Calculated properties

trigonal Cd5HgTe6 in P3m1, neutral antisite tellurium on the cadmium sublattice (TeCd) (site 5 of 5), pure-element reservoirs, 36-atom supercell
functional: PET-MAD-S 1.6+D3(BJ) (machine-learned potential)
defect formation enthalpy ΔHf: 2.56 eV

hafnium diselenide, neutral hafnium vacancy (VHf) in a sheet, +1% in-plane biaxial strain, 36-atom supercell, Hf-rich conditions
functional: MACE-MPA-0 (machine-learned potential)
defect formation enthalpy ΔHf: 6.06 eV

trigonal TiMoCN in P3m1, neutral molybdenum vacancy (VMo) (next to 3 C and 3 N), pure-element reservoirs, 32-atom supercell
functional: PBEsol
defect formation enthalpy ΔHf: 5.29 eV

monoclinic Ge3Si7 in Cm, neutral silicon vacancy (VSi) (site 3 of 7), supercell of 30 atoms, under silicon-rich conditions
functional: PET-MAD-S 1.6 (machine-learned potential)
defect formation enthalpy ΔHf: 3.79 eV

tetragonal Cd2TeSe in P-4m2, neutral selenium vacancy (VSe), pure-element reservoirs, 32-atom supercell
functional: PBE+D3
defect formation enthalpy ΔHf: 2.67 eV

hexagonal TaNbCo6 in P-6m2, neutral oxygen in an interstitial position (O_i), pure-element reservoirs, 24-atom supercell
functional: PBEsol
defect formation enthalpy ΔHf: -1.02 eV

InTe in P-6m2, neutral Te vacancy (site 2 of 2), 32-atom cell, Te-rich
functional: PBE+D3(BJ)
remark: doubtful
defect formation enthalpy ΔHf: 2.19 eV

Si2GeSn in P-4m2, neutral Si-on-Sn antisite, 32-atom cell, from the pure elements
functional: SevenNet-l3i5 (machine-learned potential)
defect formation enthalpy ΔHf: -0.35 eV

rhombohedral PtAu in R-3m, neutral antisite gold on the platinum sublattice (AuPt), supercell of 32 atoms, under gold-rich conditions
functional: PET-OMAD-S (machine-learned potential)
defect formation enthalpy ΔHf: 0.15 eV

tetragonal LaIrIn5 in P4/mmm, neutral antisite iridium on the indium sublattice (IrIn) (11-fold site), pure-element reservoirs, 28-atom supercell
functional: PET-MAD-S 1.6 (machine-learned potential)
defect formation enthalpy ΔHf: 1.57 eV

2H-NbSe2 in P63/mmc, neutral O interstitial, 24-atom cell, Nb-rich
functional: PBE+D3(BJ)
defect formation enthalpy ΔHf: -0.78 eV

Ti6Ni7Ga16 in Fm-3m, neutral Ni vacancy (site 1 of 2), 29-atom cell, from the pure elements
functional: LDA
remark: doubtful: it includes the strain energy of another functional's geometry
defect formation enthalpy ΔHf: 1.29 eV

cubic ScLiSn in F-43m, neutral tin vacancy (VSn), pure-element reservoirs, 24-atom supercell
functional: PBE
defect formation enthalpy ΔHf: 3.35 eV

trigonal Mo2S3Se in P3m1, neutral antisite sulfur on the molybdenum sublattice (SMo) (next to 6 S), pure-element reservoirs, 24-atom supercell
functional: PBE+D3(BJ)
defect formation enthalpy ΔHf: 6.20 eV

monoclinic SnGe4STe4 in Cm, neutral antisite tin on the germanium sublattice (SnGe) (site 4 of 4), pure-element reservoirs, 30-atom supercell
functional: r²SCAN+rVV10
defect formation enthalpy ΔHf: -0.33 eV

orthorhombic HfPdSi in Pnma, neutral silicon vacancy (VSi), pure-element reservoirs, 24-atom supercell
functional: PBEsol
remark: doubtful: it includes the strain energy of another functional's geometry
defect formation enthalpy ΔHf: 3.74 eV

cubic Ag3Pd in Pm-3m, neutral silver vacancy (VAg), supercell of 32 atoms, under silver-rich conditions
functional: PBEsol
remark: doubtful: it includes the strain energy of another functional's geometry
defect formation enthalpy ΔHf: 1.71 eV

moncheite (platinum ditelluride), neutral antisite platinum on the tellurium sublattice (PtTe), supercell of 27 atoms, under platinum-rich conditions
functional: PBEsol
remark: doubtful: it includes the strain energy of another functional's geometry
defect formation enthalpy ΔHf: 1.21 eV

orthorhombic Cs4PCl in Pmc2_1, neutral chlorine vacancy (VCl), pure-element reservoirs, 24-atom supercell
functional: PBEsol
remark: doubtful: it includes the strain energy of another functional's geometry
defect formation enthalpy ΔHf: 3.99 eV

trigonal Ga4Te3S in P3m1, neutral antisite sulfur on the tellurium sublattice (STe) (site 2 of 3), pure-element reservoirs, 32-atom supercell
functional: PET-OMAD-S+D3(BJ) (machine-learned potential)
defect formation enthalpy ΔHf: -0.84 eV

CaCl2-type germanium oxide in Pnnm, neutral oxygen vacancy (VO), (100) biaxial strain ε = -1%, 24-atom cell, Ge-rich limit
functional: MACE-MPA-0 (machine-learned potential)
defect formation enthalpy ΔHf: 1.89 eV

tetragonal Hf2Au in I4/mmm, neutral hydrogen in an interstitial position (H_i), (001) biaxial strain ε = -0.75%, 27-atom cell, Hf-rich limit
functional: PBE
remark: doubtful: it includes the strain energy of another functional's geometry
defect formation enthalpy ΔHf: -0.27 eV

tetragonal Mg4P2Se in P4/mmm, neutral magnesium vacancy (VMg) (next to 2 P and 2 Se), pure-element reservoirs, 28-atom supercell
functional: PBE
defect formation enthalpy ΔHf: 1.97 eV

hexagonal NbMo2SnS8 in P-6m2, neutral molybdenum vacancy (VMo), pure-element reservoirs, 36-atom supercell
functional: PET-MAD-S 1.6 (machine-learned potential)
remark: doubtful: it includes the strain energy of another functional's geometry
defect formation enthalpy ΔHf: 6.22 eV